Calculated properties

Crystal, Symmetry, Functional, R(450 nm) [%], R(550 nm) [%], R(633 nm) [%], R(650 nm) [%]
Sc6CoSn2, No. 189, r²SCAN, 43, 45, 47, 48
SrCu4Sn12, No. 204, r²SCAN, 70, 75, 76, 77
K2Tl2Te2S, No. 12, r2SCAN+rVV10, 25, 33, 49, 49
LiRh3Si2, No. 164, r²SCAN, 44, 44, 45, 45